DFT results

formula	symmetry	theory	remark	result
Li4CaB10O16(OH)4	Pnc2	DFT (r2SCAN)	-	number of 1s electrons per hydrogen atom in filled states 0.3; H 1s-band center vs. VBM (occupied states) -6.39 eV; number of 2p electrons per boron atom in filled states 1.1; B 2p-band center vs. VBM (occupied states) -5.28 eV; number of 2p electrons per oxygen atom in filled states 5.0; O 2p-band center vs. VBM (occupied states) -3.16 eV
tetragonal W₈Ru	I4/mmm	DFT (r2SCAN)	-	average W Bader charge 0.09 e; average Ru Bader charge -0.75 e
Mg2HfRh4Ga	P4/mmm	DFT (r2SCAN)	-	absorption cross section per unit volume of a small sphere in water from 400 to 700 nm 16 μm²/μm³; absorption cross section per unit volume of a small sphere in water from 700 to 1350 nm 5.5 μm²/μm³
Ca2MgGe2	P4/mbm	DFT (r2SCAN)	-	Ca-3d N(EF) per eV per Ca atom 0.39; Ge-4s N(EF) per eV per Ge atom 0.011; Ge-4p N(EF) per eV per Ge atom 0.48
tetragonal Ca₅Sn₂Sb	I4/mcm	DFT (r2SCAN)	-	average Bader volume of Ca 17.1 Å³; average Bader volume of Sn 48.0 Å³; average Bader volume of Sb 60.3 Å³
PdGeS3	Cmc21	hybrid DFT (HSE06)	-	calculated band gap Eg 1.68 eV
Pd9Au2Sb	P4/mmm	DFT (r2SCAN)	-	shortest Pd–Au bond length 2.78 Å; dNN(Pd–Pd) 2.78 Å; shortest Pd–Sb bond length 2.78 Å
monoclinic Sr₄PdAg₂	C2/m	DFT (r2SCAN)	-	number of 4d electrons per palladium atom in filled states 9.8; occupied Pd 4d band center relative to the Fermi level -2.81 eV; number of 4d electrons per silver atom in filled states 9.9; occupied Ag 4d band center relative to the Fermi level -4.97 eV
orthorhombic SrCaBiSbO₆	P222	DFT (r2SCAN)	-	r2SCAN Eg w/o SOC 2.60 eV
monoclinic C₅H₁₀N₂O₂	P2₁/c	r²SCAN + spin-orbit coupling	-	energy separation of the spin-split valence bands 0.00 meV; valence-band spin-splitting coefficient α 0.00 eV Å; conduction-band spin splitting 0.00 meV; CB spin-splitting coefficient α 0.00 eV Å
rhombohedral RbNdTe₂	R3̄m	GW (G₀W₀@r²SCAN)	4f levels left out	calculated lowest direct bandgap 3.35 eV; renormalisation factor Z at the valence-band maximum 0.78; CBM quasiparticle weight Z 0.79; calculated Eg (with SOC) 2.32 eV; calculated direct band gap with SOC 3.14 eV
monoclinic Tl₂DyBiSe₄	P2/m	r²SCAN+rVV10	-	shortest Dy–Se bond length 2.87 Å; shortest Bi–Se bond length 2.94 Å; shortest Tl–Se bond length 3.24 Å
Sc4SeS2	R-3m	DFT (r2SCAN)	-	L* 73; CIELAB red-green coordinate a* 8; CIELAB b* (+ yellow, − blue) 18; chroma in the CIE L*a*b* colour space 20
La2CuInSe4	Cmcm	r²SCAN+rVV10	-	conduction-band effective mass 0.81 m0
rhombohedral LiTl₂Pu₃O₁₂	R3̄m	DFT (r2SCAN)	-	conduction-band effective mass 2.80 m0
tetragonal MgAg₄Ga₂	I4/mmm	DFT (r2SCAN)	-	resistivity–mean free path product along the worst axis 16.0 ×10⁻¹⁶ Ω m²